First-principles data

Compound  Symmetry  Case  Functional  Remark  Substitution energy [eV]
Ba6Ni5O15  R32  Pd substituting for Ni (site 2 of 3), 1 in 5  r²SCAN  doubtful  1.08
La2TiIr3Si4  C222  Zn substituting for Si (site 2 of 3), 1 in 12  vdW-DF2  -  0.45
Ti2NiB2  P4/mbm  Fe substituting for Ni, 1 in 8  GGA-PBEsol  -  -0.25
BaSrSnO4  Cmcm  Ag_Sr center, 1-in-6 replacement  PET-OMat-S (machine-learned potential)  -  6.10
YSc2InN4  Pmmm  Ga_In center, 1-in-4 replacement  r²SCAN  -  -0.21
Rh3BSn  I4/mcm  Ga_Sn center, 1-in-6 replacement  GGA-PBEsol  -  0.05
Rb3OI  Pm-3m  Te substituting for I, 1 in 7  GGA-PBEsol  -  1.00
PdAsS  P213  Br_S center, 1-in-8 replacement  GGA-PBEsol  -  0.76
Ca2Zn2In  P4/mbm  Sn_In center, 1-in-6 replacement  MACE-MPA-0 (machine-learned potential)  -  -0.32
YSc2Pd4Zn  R-3m  Ga_Zn center, 1-in-4 replacement  MACE-MPA-0 (machine-learned potential)  -  -0.33
gadolinium aluminate perovskite  Pnma  Cd_Al center, 1-in-8 replacement  GGA-PBEsol  -  8.17
YPd6Sb  P4/mmm  In_Sb center, 1-in-4 replacement  PET-OMat-S (machine-learned potential)  -  -0.55
BaPdGa6  P4/mmm  In_Pd center, 1-in-4 replacement  r²SCAN  -  1.52
WMoS3Se  -  Br_Se center in a sheet, 1-in-6 replacement  LDA  doubtful: it includes the strain energy of another functional's geometry  1.10
La4RuCu3  Pmm2  Au_Cu center (next to 7 La and 2 Ru), 1-in-12 replacement  HSE  -  -1.27
Zr4CN3  P4/mmm  Ge substituting for C, 1 in 4  GGA-PBEsol  -  3.82
TaRuRhGa  I-4m2  Ge substituting for Ga, 1 in 8  HSE  -  0.53
FrCrN2  Fd-3m  Mo substituting for Cr, 1 in 8  GGA-PBEsol  -  0.05
In2Ga2Al3As7  Cm  Mg_Al center (site 3 of 3), 1-in-9 replacement  SevenNet-l3i5 (machine-learned potential)  -  -0.13
Ag4Al5  P-1  Li_Ag center (site 1 of 2), 1-in-16 replacement  r²SCAN  -  -0.42
Sc4Sb3Se  Cmmm  Sn substituting for Sb (site 1 of 2), 1 in 12  r2SCAN+SOC  doubtful: it includes the strain energy of another functional's geometry  0.95
GaAlPSb  P-4m2  Si_P center (next to 4 Al), 1-in-8 replacement  WC  doubtful: it includes the strain energy of another functional's geometry  1.72
Ca2ZrO4  Pbam  H substituting for O (5-fold site), 1 in 16  HSE  -  6.13
zero-dimensional perovskite Cs4PbBr6  R-3c  Cu substituting for Pb, 1 in 4  PET-OMat-S (machine-learned potential)  -  2.34